[RPBE-D3//r2SCAN+rVV10] hexafluoroacetylacetone (enol) adsorbed on hydroxylated bixbyite Y2O3(111), with 3.1 bridging OH per nm², coverage 0.52 per nm², reacted: split into C5HO2F6 (on Y) and H (on O), 1 O-H bond opened (remark: not checked against measurements; other products may be lower): adsorption energy with surface reaction, referenced to the gas-phase molecule (exothermic negative) = -2.62 eV
[r2SCAN+rVV10] Al(NMe2)3 adsorbed on Si0.5Ge0.5(100)-(2×1), with one H on each dimer atom, coverage 0.82 per nm², reacted: 1 of its N on 1 Si, its Al on 1 Ge, inserted into a surface bond, and in the surface 1 Ge-Si bond opened (remark: not checked against measurements; one random arrangement of the alloy; counts from the monomer, though the vapour can be largely dimers; other products may be lower): adsorption energy with surface reaction, referenced to the gas-phase molecule (exothermic negative) = -0.98 eV
[rev-vdW-DF2//r2SCAN+rVV10] atomic Cl adsorbed on amorphous SiO2 with 2.1 OSiMe3 and 2.1 OH per nm², coverage 0.69 per nm², reacted: on 1 Si, CH3 came loose from the slab, and in the surface 1 Si-C bond opened (remark: not checked against measurements; one small patch, and a learned potential made the glass; the surface is metastable, as it has a lower form; other products may be lower): adsorption energy with surface reaction, referenced to the gas-phase molecule (exothermic negative) = -1.14 eV
[HSE06-D3//r2SCAN+rVV10] F2 adsorbed at the a-Al2O3 surface with an F density of 7.2 per nm², coverage 0.90 per nm², reacted: split into 2 × F (on Al), 1 F-F bond opened (remark: not checked against measurements; one small patch, and a learned potential made the glass; the surface is metastable, as it has a lower form; other products may be lower): adsorption energy with surface reaction, referenced to the gas-phase molecule (exothermic negative) = -3.10 eV
[r2SCAN+rVV10] InCl3 adsorbed on H-terminated Si(100)-(2×1) with one H per dimer atom, coverage 0.85 per nm², reacted: 1 of its Cl on 1 Si, its In on 1 Si, inserted into a surface bond, and in the surface 1 Si-Si bond opened (remark: not checked against measurements; counts from the monomer, though the vapour can be largely dimers; other products may be lower): adsorption energy with surface reaction, referenced to the gas-phase molecule (exothermic negative) = -0.96 eV
[r2SCAN+rVV10] SiI4 on clean NiSi(010) (Pnma setting, b the shortest axis), coverage 0.89 per nm², reacted: split into SiI2 (on Ni and Si) and 2 × I (on Ni and Si), 2 I-Si bonds opened (remark: not checked against measurements; the thin slab distorts; the surface is metastable, as it has a lower form; other products may be lower): adsorption energy with surface reaction, referenced to the gas-phase molecule (exothermic negative) = -4.15 eV
[rev-vdW-DF2//r2SCAN+rVV10] HCOOH adsorbed on bare monoclinic HfO2(-111), coverage 0.76 per nm², reacted: split into CHO2 (on Hf) and H (on O), 1 O-H bond opened (remark: other products may be lower): adsorption energy with surface reaction, referenced to the gas-phase molecule (exothermic negative) = -2.54 eV
[r2SCAN+rVV10] hexafluorobutadiene adsorbed on bare W(110), coverage 0.88 per nm², reacted: split into 3 × F (on W) and C4F3 (on W), 3 C-F bonds opened (remark: this method missed its lab check; other products may be lower): adsorption energy with surface reaction, referenced to the gas-phase molecule (exothermic negative) = -9.31 eV
[HSE06-D3//r2SCAN+rVV10] MeCHO adsorbed on amorphous Si3N4 with 4.3 NH2 and 4.3 NH per nm², coverage 0.86 per nm², reacted: its O on 1 Si, 1 of its C on 1 N, inserted into a surface bond, and in the surface 1 Si-N bond opened (remark: not checked against measurements; one small patch, and a learned potential made the glass; the surface is metastable, as it has a lower form; other products may be lower): adsorption energy with surface reaction, referenced to the gas-phase molecule (exothermic negative) = -1.63 eV
[ωB97M-V//r2SCAN+rVV10] Hf(MeCp)2Me(OMe) adsorbed on bare Cu2O(111), coverage 0.81 per nm², reacted: split into HfC13H17O (on O) and CH3 (on Cu), 1 Hf-C bond opened (remark: not checked against measurements; other products may be lower): adsorption energy with surface reaction, referenced to the gas-phase molecule (exothermic negative) = -2.88 eV
[HSE06-D3//r2SCAN+rVV10] XeF2 on hydroxylated monoclinic ZrO2(-111) with 4.5 bridging OH per nm², coverage 0.75 per nm², reacted: split into Xe (unbound) and 2 × F (on Zr), 2 Xe-F bonds opened (remark: not checked against measurements; other products may be lower): adsorption energy with surface reaction, referenced to the gas-phase molecule (exothermic negative) = -3.40 eV
[rev-vdW-DF2] SiH3(NMe2) adsorbed on bare Ru(0001), coverage 0.99 per nm², reacted: split into SiC2H6N (on Ru) and 3 × H (on Ru), 3 Si-H bonds opened (remark: the same calculation in r2SCAN+rVV10 missed its lab check): adsorption energy with surface reaction, referenced to the gas-phase molecule (exothermic negative) = -3.88 eV
[RPBE] HBr adsorbed on Ir(111), with a quarter layer of O in fcc hollows (2×2), coverage 0.98 per nm², reacted: split into Br (on Ir) and H (on O), 1 Br-H bond opened (remark: not checked against measurements; other products may be lower): adsorption energy with surface reaction, referenced to the gas-phase molecule (exothermic negative) = -0.68 eV
[vdW-DF2] octafluorocyclobutane adsorbed on bare Ti(0001), coverage 0.84 per nm², reacted: split into 6 × F (on Ti) and C4F2 (on Ti), 6 C-F bonds opened (remark: the same calculation in r2SCAN+rVV10 missed its lab check; other products may be lower): adsorption energy with surface reaction, referenced to the gas-phase molecule (exothermic negative) = -21.21 eV
[ωB97M-V//r2SCAN+rVV10] NO on H-terminated 4H-SiC(0001), all top-layer Si dangling bonds capped by H, coverage 1.02 per nm², reacted: NOH (with H from the surface, on Si) (remark: not checked against measurements; other products may be lower): adsorption energy with surface reaction, referenced to the gas-phase molecule (exothermic negative) = -1.15 eV
[vdW-DF2] tricarbonyl(1,3-cyclohexadiene)ruthenium adsorbed on bare Cu(111), coverage 1.14 per nm², reacted: split into RuC8H8O2 (on Cu) and CO (on Cu), 1 Ru-C bond opened (remark: the same calculation in r2SCAN+rVV10 missed its lab check; other products may be lower): adsorption energy with surface reaction, referenced to the gas-phase molecule (exothermic negative) = -0.27 eV
[r2SCAN+rVV10] H2O2 adsorbate on TiN(111) with a mixed O/O-H termination (2:1) that completely fills the next-layer N sites, coverage 1.08 per nm², reacted: split into 2 × OH (on Ti), 1 O-O bond opened (remark: not checked against measurements; an idealized termination; other products may be lower): adsorption energy with surface reaction, referenced to the gas-phase molecule (exothermic negative) = -5.00 eV
[RPBE-D3//r2SCAN+rVV10] chlorotrimethylsilane molecule adsorbed on the clean (10-10) face of AlN, coverage 1.08 per nm², reacted: split into SiC3H9 (on Al and N) and Cl (on Al), 1 Si-Cl bond opened (remark: not checked against measurements; other products may be lower): adsorption energy with surface reaction, referenced to the gas-phase molecule (exothermic negative) = -2.68 eV
[RPBE-D3//r2SCAN+rVV10] SiH3(NMe2) adsorbed on bare rutile TiO2(110), coverage 0.87 per nm², reacted: its Si on 2 O, rearranged, and in the adsorbate 1 Si-H bond opened and 1 N-H bond formed (remark: not checked against measurements; electrons probably enter the slab's conduction band, so it's sensitive to the cell and method; depends on the slab's thickness; other products may be lower): adsorption energy with surface reaction, referenced to the gas-phase molecule (exothermic negative) = -1.99 eV
[RPBE-D3//r2SCAN+rVV10] N/GaN(0001) (top Ga atoms 3/4 NH2, 1/4 NH3), coverage 0.95 per nm², reacted: N2H2 (with NH2 from the surface, on Ga) (remark: not checked against measurements; the slab has an unscreened polarization field; other products may be lower): adsorption energy with surface reaction, referenced to the gas-phase molecule (exothermic negative) = -2.63 eV
[vdW-DF2] Sn(NMe2)4 adsorbed on bare RuAl(110), coverage 1.00 per nm², reacted: split into SnC6H18N3 (on Al and Ru) and C2H6N (on Al and Ru), 1 Sn-N bond opened (remark: the same calculation in r2SCAN+rVV10 missed its lab check; other products may be lower): adsorption energy with surface reaction, referenced to the gas-phase molecule (exothermic negative) = -2.94 eV
[r2SCAN+rVV10] AsH3 on the bare (001) surface of TiSi2 in the C54 structure, coverage 0.64 per nm², reacted: split into AsH2 (on Si and Ti) and H (on Si and Ti), 1 As-H bond opened (remark: not checked against measurements; the thin slab distorts; the surface is metastable, as it has a lower form; other products may be lower): adsorption energy with surface reaction, referenced to the gas-phase molecule (exothermic negative) = -1.38 eV
[ωB97M-V//r2SCAN+rVV10] BCl3 adsorbed on fluorinated rutile SnO2(110) with 4.7 terminal and 4.7 bridging F per nm², coverage 0.78 per nm², reacted: split into BFCl2 (with F from the surface, unbound) and Cl (on Sn), 1 B-Cl bond opened (remark: not checked against measurements; depends on the slab's thickness; other products may be lower): adsorption energy with surface reaction, referenced to the gas-phase molecule (exothermic negative) = -1.32 eV
[HSE06-D3//r2SCAN+rVV10] adsorbed SiH2I2 on a fluorinated wz-ZnO (10-10) surface carrying 11.9 F atoms per nm², coverage 0.75 per nm², reacted: split into SiH2FI (with F from the surface, unbound) and I (on Zn), 1 I-Si bond opened (remark: not checked against measurements; the surface is metastable, as it has a lower form; other products may be lower): adsorption energy with surface reaction, referenced to the gas-phase molecule (exothermic negative) = -2.06 eV